Q: What does PBEsol give for 3C-SiC [F-43m] (+2% biaxial strain in the (111) plane)?
A: The εs is 11.
When unstrained SiC (3C, F-43m) is measured, the static permittivity is 9.75.

Task: estimate the PBEsol+DMFT result for VFeIr₂ [Pmmm].
Answer: largest lasting magnetic moment of any d shell in the paramagnetic regime 1.960 μB and maximum short-time (τ = 0) d-shell moment 2.470 μB

Task: estimate the r2SCAN result for La₅Nb₂O₁₂ [C2/m] (+1.5% [100] uniaxial strain).
Answer: computed bandgap 0.0 eV

Task: estimate the r2SCAN+D3(BJ) result for C₁₄H₉I [Pnma] (pressure: 3 GPa) (remark: doubtful).
Answer: electron band mass 0.98 m0

Q: What does rev-vdW-DF2 give for NbW₂S₄Se₂ [P3̄m1]?
A: The formation energy is -0.7 eV/atom.

Q: What does rVV10 give for Al₇As₄Sb₃ [R3] (+2.4% [0001] uniaxial strain)?
A: The volume per atom is 27 A^3/atom.

Q: What does BEEF-vdW give for Fe₃Pt₂Pd [Imma] (ferromagnetic) (remark: doubtful: it includes the strain energy of another functional's geometry)?
A: The formation energy is -0.2 eV/atom.

Q: What does SCAN+rVV10 give for Hg₃SeTe₂ [Cm] (Imm2-ordered) (remark: doubtful: it includes the strain energy of another functional's geometry)?
A: The energy per atom referenced to the Cc atomic arrangement is 0.534 meV per atom.

Task: estimate the LDA result for Ru5Co3PtNi [P4mm].
Answer: mean density of states in a window of roughly ±0.2 eV centred on EF 1.369 states/eV per atom, spin polarization around the Fermi energy -0.02 % and largest local magnetic moment (spin contribution) 0.641 μB

Q: What does SOGGA give for HfFeH [Pmma] (remark: doubtful: it includes the strain energy of another functional's geometry)?
A: The formation energy is -0.4 eV/atom.

Task: estimate the MACE-MPA-0 (machine-learned potential) result for NpS [Pm-3m].
Answer: formation energy -1.1 eV/atom

Q: What does rVV10 give for TaNbVWTe8 [Cm] (+4.5% biaxial strain in the (100) plane)?
A: The computed bandgap is 0.0 eV.

Task: estimate the TM result for Mn₆GaGe [P4/mmm].
Answer: magnetic moment 0.4 μB per atom

Task: estimate the rVV10 result for C10H10Cl2CdN6O2 [P-1] (remark: doubtful).
Answer: directionally averaged hole effective mass (harmonic mean) 2.717 m0

Task: estimate the GW (G0W0 from PBE) result for Al₃NiRh [P3m1].
Answer: mean density of states in a window of roughly ±0.2 eV centred on EF 0.432 states/eV per atom

Q: What does PBEsol give for Cd2SeTe [P4/nmm] (-1.5% uniaxial strain along [100])?
A: The mean density of states in a window of roughly ±0.2 eV centred on EF is 0.311 states/eV per atom, the strain energy is 0.996 meV per atom and the σ_uniaxial (tensile > 0) is -0.955 GPa.